Simulation summary

formula	functional	d(Mo_ads–Si_surf), shortest [angstrom]	shortest molybdenum-molybdenum bond from adsorbate to surface [angstrom]	d(Cl_ads–Si_surf), shortest [angstrom]	d(O_ads–Si_surf), shortest [angstrom]	maximum Mo-Cl bond length within the adsorbate [angstrom]	d(Mo–O) in the adsorbate [angstrom]
Mo(OH)Cl₄ on tetragonal MoSi₂(112) with Si termination	rev-vdW-DF2	2.48	3.30	2.17	1.72	2.77	2.26